Calculated properties

| compound | case | functional | remark | result |
|---|---|---|---|---|
| interstitial H in amorphous In2O3 (in cells of 150 atoms) | independent structural model 5 with 150 atoms | HISS | a learned potential made the glass; the activation energy is too high, to judge by measurements on In-Ga-Zn oxides | long-range diffusion barrier relative to the most stable site, q = +1 1.23 eV |
| interstitially incorporated H in amorphous In–Ga–Sn–Zn–O (atomic ratio In:Ga:Sn:Zn = 2:1:1:2) | independent structural model 3 with 145 atoms | DD-PBE0 | a learned potential made the glass; the activation energy is too high, to judge by measurements on In-Ga-Zn oxides | long-range diffusion barrier relative to the most stable site, q = +1 1.08 eV |
| interstitial H in amorphous In-Hf-Zn oxide (In:Hf:Zn = 3:1:2) | 145-atom sample no. 4 | HSE06 | a learned potential made the glass; the activation energy is too high, to judge by measurements on In-Ga-Zn oxides | long-range diffusion barrier relative to the most stable site, q = +1 1.26 eV |
| H interstitial in amorphous In-Sn-O (In:Sn = 9:1) | independent structural model 2 with 153 atoms | r²SCAN | a learned potential made the glass; the activation energy is too high, to judge by measurements on In-Ga-Zn oxides | long-range diffusion barrier relative to the most stable site, q = +1 1.08 eV |
| missing oxygen atom in amorphous In-Ga-Zn oxide with In, Ga and Zn in the atomic ratio 1:1:4 | independent structural model 4 with 156 atoms | DD-PBE0 | a learned potential made the glass; not checked against measurements; corrected for the glass's own relaxation | long-range diffusion barrier relative to the most stable site, q = +2 1.47 eV |